With r2SCAN+D3(BJ), we obtain for a two-dimensional (2D) nanosheet of ZnPS3 [C2/m] (2 ML) an average nearest-neighbor distance of 2.127 Å, a vertical distance between the top and bottom atoms of 9.664 Å and a mean layer spacing of 6.466 Å.
With DFT (PBE), we obtain for a Fe3Co2Ni(1 0 0) slab [Cmmm] (5.8 Å thick layer) an average nearest-neighbor distance of 2.427 Å, a slab thickness between the outermost nuclei of 4.006 Å and a shortest nearest-neighbor distance of 2.398 Å.